First-principles data

At the PBE0-D3(BJ)/SMD//B3LYP-D4 level, the splitting of the SiF2-Si bond by OH⁻ at a (100)-type edge atom of a water-solvated ten-atom silicon cage with dangling bonds saturated by hydrogen (1 M etchant, 3 more waters treated explicitly, associative channel) (remark: this method missed its lab check; rough, as its top isn't a saddle) shows an effective activation Gibbs energy at 25 °C (maximum rise above the lowest preceding minimum, reactants included) of 45.7 kJ mol⁻¹ and a per-bond log10 TST rate (rate in s⁻¹) for 1 M etchant at T = 25 °C of 4.8.
At the PBE0-D3(BJ) level, gaseous [AlMe2Et]2 shows a permanent electric dipole moment of 0.26 D, a HOMO level of -7.08 eV, a calculated HOMO-LUMO separation of 6.71 eV, a ZPVE of 719.4 kJ mol⁻¹, an entropy at 298 K and standard pressure of 558 J/(mol K) and an ω of the strongest IR band (harmonic) of 773 cm⁻¹.
At the PBEsol level, Ge-doped monoclinic Hf0.5Zr0.5O2 (P21/c) with 6.25% of cation sites substituted (0 GPa, Hf15Zr15Ge2O64 quasirandom supercell, single configuration) (remark: not checked against measurements) shows a relative energy (polar Pca2_1 phase = 0) of -50.5 meV per formula unit.
According to PBEsol on r2SCAN geometries, interstitial Ni in CoSi2 [Fm-3m] (remark: not checked against measurements; it pushes an atom of Co off its site) has a dissolution energy of Ni, referenced to bulk Ni of -0.94 eV.
At the HSE06 on r2SCAN geometries level, an O atom (bonded to 2 In and 1 Ga; to 1 In, 1 Ga and 1 Zn without the defect; 3.82 Å from the defect) at an O vacancy holding two H (charge 0; as two H on metals; the missing O was bonded to 2 In and 1 Ga; nearest metals Ga at 1.8 Å, In at 2.1 Å, Zn at 3.0 Å, In at 3.2 Å and Zn at 3.4 Å) in amorphous In-Ga-Zn oxide (In:Ga:Zn = 5:1:6) (remark: such values missed their lab check; a learned potential made the glass; includes a lasting rearrangement of the glass) shows a ¹⁷O C_Q of 5.74 MHz.
According to ωB97M-V/SMD//B3LYP-D4, the aqueous reaction of H3PO4 with Zr(OH)3-NH2 (a model cluster for the oxidised surface of zirconium nitride) that breaks the Zr–N bond (3 extra explicit H2O, [etchant] = 1 M, incoming ligand coordinates to the metal first) (remark: this method missed its lab check; includes the metal's uptake of water; the metal may hold too few waters) has a relative Gibbs energy of the post-reaction complex (25 °C, separated reactants as zero) of -163.1 kJ mol⁻¹.
At the rev-vdW-DF2 level, the reaction CHCCHCHC* → CCHCHC* + CH* on Mo/Si-terminated tetragonal MoSi2(110) (remark: not checked against measurements) shows a ΔrE for separately adsorbed species of -0.64 eV.
According to HSE06 on r2SCAN geometries, an O atom (neighbours Ga at 1.85 Å (which has 4 O), Ga at 1.88 Å (3 O), Zn at 2.18 Å (5 O); 2.71 Å from the defect) at an O vacancy (charge 0; the missing O was bonded to 3 Ga; nearest metals Ga at 1.5 Å, Ga at 1.9 Å, Ga at 2.5 Å, Ga at 3.1 Å and Ga at 3.5 Å) in amorphous Ga-Zn oxide (Ga:Zn = 5:1) (remark: such values missed their lab check; a learned potential made the glass; the sign means little, as η is near 1) has a ¹⁷O C_Q of 3.87 MHz and an EFG asymmetry parameter η of 0.93.
According to HSE06, Cu substituting for Ga (Cu(Ga)) in monoclinic Ga2O3 (lowest-energy configuration for each charge state) (remark: the supercell may bias an open shell's anisotropy; not checked against measurements) has a lowest of the three principal elastic dipole components, charge -1, Fermi level pinned to the VBM (positive = lattice dilation) of 1.7 eV, a middle of the three eigenvalues of the elastic dipole P, charge state q = -1, Fermi level pinned at the VBM, P > 0 for expansion of 3.6 eV and a largest eigenvalue of the defect force-dipole tensor at charge -1, with the Fermi level at the valence band edge (positive when the defect expands the lattice) of 6.0 eV.
At the r2SCAN+rVV10//rev-vdW-DF2 level, Al(CH3)I* → Al(CH3)* + I* on the Al-terminated Al3Ta(110) surface (remark: the same calculation in rev-vdW-DF2 missed its lab check; the saddle has no imaginary mode on a rigid slab; the top lies below the separated reactants or products) shows a forward barrier Ea,fwd, referenced to the adsorbed reactant of 0.30 eV.
According to optB88-vdW//rev-vdW-DF2, scission of Si2Cl6* into SiCl2SiCl3* and Cl* on the (011) face of IrSi terminated by Si (axes b < a < c) (remark: the same calculation in rev-vdW-DF2 missed its lab check) has a forward barrier Ea,fwd, referenced to the adsorbed reactant of 0.72 eV and a transition-state energy referenced to the vapour-phase reactant of 0.00 eV.
At the LAK on r2SCAN geometries level, a Ga atom (bonded to 4 O; 3.44 Å from the defect) at an O vacancy (charge 0; the missing O was bonded to 3 In and 1 Ga; nearest metals In at 1.5 Å, Ga at 1.8 Å, In at 2.6 Å, In at 2.7 Å and Ga at 3.2 Å) in amorphous InGaZnO4 of low density (5.53 g/cm³) (remark: such values missed their lab check; a learned potential made the glass; includes a lasting rearrangement of the glass) shows a nuclear quadrupole coupling constant C_Q of ⁷¹Ga of -15.2 MHz.
According to r2SCAN+rVV10, free-standing InSe monolayer with Pb at the In site (remark: such values missed their lab check) has a (+1/0) donor level above the valence band of 1.05 eV, a (+1/0) donor level below the conduction band of 1.03 eV, a (+1/0) charge transition level relative to the vacuum level of -5.22 eV, a (0/-1) acceptor level above the valence band of 1.69 eV, a (0/-1) acceptor level below the conduction band of 0.38 eV and a (0/-1) charge transition level relative to the vacuum level of -4.58 eV.
According to LAK ΔSCF on r2SCAN geometries, a Zn atom (neighbours O at 1.95, 2.05 and 2.15 Å; H at 1.56 Å; nearest metal Ga at 3.05 Å; 1.56 Å from the defect) at an O vacancy holding two H (charge 0; as two H on metals; the missing O was bonded to 2 Ga and 2 Zn; nearest metals Ga at 1.9 Å, Zn at 2.3 Å, Zn at 2.7 Å, Zn at 3.0 Å and Ga at 3.0 Å) in amorphous Ga-Zn oxide (Ga:Zn = 1:1) (remark: not checked against measurements; a learned potential made the glass) has a Zn 2p core-level binding energy shift relative to the Zn average in the defect-free film of -0.13 eV.
According to HSE06 ΔSCF on r2SCAN geometries, a Zn atom (with a share of the trapped electrons; neighbours O at 1.95, 1.97 and 2.01 Å; nearest metal In at 2.65 Å; 4.96 Å from the defect) at interstitial H (charge -1; as a hydroxyl; nearest metals Zn at 2.3 Å, In at 2.5 Å, In at 2.6 Å, In at 2.8 Å and In at 2.8 Å) in amorphous In-Zn oxide (In:Zn = 1:1) (remark: not checked against measurements; a learned potential made the glass; metals trap two of the electrons, and in HSE06 such forms are almost never as stable as charge +1; includes a lasting rearrangement of the glass; without the cell's charged background, about 0.2 eV higher per unit of positive charge) has a Zn 2p core-level binding energy shift relative to the Zn average in the defect-free film of -0.14 eV.
According to r2SCAN+rVV10 on rev-vdW-DF2 geometries, an ordered monolayer of the carboxylic acid C13H26O2 (R-COOH → RCOO* + H*, R = dodecyl, H* on a surface anion) on bare (-111)-oriented monoclinic ZrO2 surface (4.51 × 10¹⁴ molecules/cm², 2 per cell) (remark: this kind of calculation missed its lab check; such changes were mostly too negative) has a work function change upon coating (vacuum level shift, no band bending) of -1.28 eV.
According to r2SCAN+rVV10, AlMe2Cl adsorbed on α-cristobalite SiO2(101) with 4.9 F per nm² (non-dissociative adsorption, θ = 0.61 nm⁻²) has a surface deformation energy of 0.08 eV, a distortion energy of the adsorbate, E_dist,ads of 0.08 eV, an interaction energy of the deformed adsorbate and surface of -0.80 eV and an E_ads,nl (nonlocal dispersion part of the adsorption energy) of -0.27 eV.
At the rev-vdW-DF2 level, Rh5Si3 [Pbam] shows a d_min(Rh-Rh) of 2.785 Å, a closest Rh-Si contact of 2.348 Å and a d_min(Si-Si) of 3.312 Å.
According to r2SCAN-D4//ωB97X-D3(BJ), the dissociative attachment process e + XeF3 → F + XeF2⁻ in the gas phase (remark: not checked against measurements) has a minimum energy thermochemically required for the reaction at 0 K of -2.29 eV.
At the scalar-relativistic MP2 level, a pair of neutral S and Ge atoms in vacuum (lowest state found, impact parameter b = 0, vs. Ecm) (remark: not checked against measurements) shows a closest-approach distance at 1 eV of 1.533 Å, a closest-approach distance at 3 eV of 1.488 Å, a closest-approach distance at 10 eV of 1.378 Å, a closest-approach distance at 30 eV of 1.203 Å, a closest-approach distance at 100 eV of 0.942 Å and a closest-approach distance at 300 eV of 0.710 Å.
According to r2SCAN+rVV10, a top Zr atom (originally bonded to 6 F) carrying 4 Cl (the surface has 4 F fewer) on ZrF4(-111) in the β phase (in-plane supercell area: 1.80 nm2) (remark: a state may be metastable) has a Bader charge of the Zr atom of 2.66 e, a net Bader charge of all ligands of -2.45 e, a Δz of the Zr atom (positive outward) of 0.24 Å, a shortest Zr–surface bond length of 2.05 Å and a number of unbroken bonds between the Zr atom and the surface of 3.
At the PBEsol level, the band of the rock of CH3 bonded to Si (mixed with the antisymmetric Si-C stretch of CH3 bonded to Si; the 3rd highest in wavenumber of 3 such; 2 modes per cell) at the reacting site after the step O-H* + SiMe3(NMe2) → O-SiMe3* + HNMe2 on hydroxylated MgO(111), with 13.1 bridging OH per nm² (slab model with a cell area of 0.9 nm²) (remark: not checked against measurements; the product may have lower forms; rough, from few k-points) shows an IR intensity per cell summed over both in-plane directions of 17 km/mol.
At the PBE0-D3(BJ)//ωB97X-D3(BJ) level, gaseous SiH2(NiPr2) (name: (diisopropylamido)dihydridosilicon) (remark: not checked against measurements) shows a vertical ionization potential of 6.79 eV, a first adiabatic ionization energy of 6.08 eV, a vertical electron affinity (VEA) of 0.22 eV, an EA (adiabatic) of 1.00 eV and a first VDE of the corresponding monoanion of 1.74 eV.
According to r2SCAN, Be-substituted polar orthorhombic Hf0.5Zr0.5O2 with Be on 9.38% of cation sites and 4.69% of the O sites vacant to compensate it (zero stress, single Zr15Hf14Be3O61 SQS, single domain, axis 1 ∥ long axis, axis 3 ∥ P (fluorite reference)) (remark: not checked against measurements) has a piezoelectric tensor component d33 of -0.8 pm/V, a piezoelectric tensor component d31 of -2.7 pm/V, a piezoelectric tensor component d32 of -2.0 pm/V, a piezoelectric tensor component d15 of -0.9 pm/V, a piezoelectric tensor component d24 of 5.8 pm/V and a substrate-clamped piezoelectric response d33,f along c of -2.35 pm/V.
At the r2SCAN+rVV10 level, an unsupported (100) nanosheet comprising 6 cationic layers of antipolar Pbca-HfO2 (indexing cell 10.0 Å × 5.2 Å × 5.0 Å, HCl uptake of 2 per 26 Å² per side) (remark: not checked against measurements) shows a relative change in interlayer spacing from the bulk value for cation layers 1 and 2 (layer 1 at the surface, mean of the two faces) of -0.6 %, a relative change in interlayer spacing from the bulk value for cation layers 2 and 3 (layer 1 at the surface, mean of the two faces) of -0.1 % and a relative change in interlayer spacing from the bulk value for cation layers 3 and 4 (layer 1 at the surface, mean of the two faces) of 0.0 %.
According to optB86b-vdW on r2SCAN geometries, Zn substituting for W (Zn(W)) in WN [Pm-3m] (element-rich limits at μi = μi(pure element) or where a vacancy formation energy reaches zero, other compounds neglected) (remark: not checked against measurements) has a defect formation energy of dissolved Zn, W-rich chemical potentials, bulk Zn reference of 2.77 eV and a defect formation energy of dissolved Zn, N-rich chemical potentials, bulk Zn reference of 1.68 eV.
According to a collision-limit estimate on r2SCAN-D4//PBE0-D3(BJ), the gas-phase reaction AuCl(NH3) → AuCl + NH3 (remark: not checked against measurements) has an upper-bound log10 k(p→∞) at 200 °C, with k in s⁻¹ of -4.5, an upper-bound log10 k(p→∞) at 300 °C, with k in s⁻¹ of -0.7 and an upper-bound log10 k(p→∞) at 400 °C, with k in s⁻¹ of 2.0.
At the PW6B95-D3(BJ)//ωB97X-D3(BJ) level, the reactant complex of the gas-phase abstraction CuI + SiH3 → Cu + SiH3I (doublet) (remark: not checked against measurements) shows a H(298 K) − ΣH(free reactants, 298 K) of -116.1 kJ mol⁻¹.
According to r2SCAN+rVV10, vacancy-compensated Sm-doped HfO2 in the antipolar Pbca structure, 12.5% Sm on cation sites, 3.12% V_O on O sites (0 GPa, Hf28Sm4O62 quasirandom supercell, single configuration) has a mean atomic charge of Sm from Bader analysis of 2.21 e, a mean atomic charge of Hf from Bader analysis of 2.72 e and a mean atomic charge of O from Bader analysis of -1.37 e.
According to DD-PBE0 on HSE06 geometries, P substituting for Si (P(Si)) in β-Si3N4 [P63/m] (charge -2, spin 1/2, about C1 symmetry, nucleus: N with 3 Si at 1.72 to 1.75 Å, 3.04 Å from the atom with the most spin) (remark: this charge is never the stable one) has a ¹⁴N isotropic hyperfine coupling constant of 4.28 MHz, an axial part b of the ¹⁴N hyperfine interaction (A∥ = a_iso + 2b) of 1.70 MHz, a ¹⁴N nuclear quadrupole coupling constant of -2.49 MHz and a Voronoi atomic spin population ρ of 0.042 electrons.
According to PBEsol + Landauer transport, the D022 Al3Ti(112) / 7.3 O atoms per nm² / D022 Al3Ti(112) junction (stack given from the bottom upwards, close-packed rows parallel, two leads in alignment) (remark: the same calculation in r2SCAN missed its lab check on sharp joins of pure metals; an idealized interface; its magnetic state is unsure; a lower structure may exist) has a specific resistance of 1.73 fΩ m², a mean electron reflection probability of 47.0 % and a Landauer conductance per unit area of 0.2719 ×10¹⁵ S/m².
According to PBEsol on rescaled r2SCAN geometries, a suspended 0.46 nm diameter [0001]-oriented nanowire of Os [P63/mmc] (5 atoms/cell) (remark: the relaxation wasn't fully converged; functionals differ widely on its moments) has a density of states at the Fermi level of 1.21 states/(eV atom).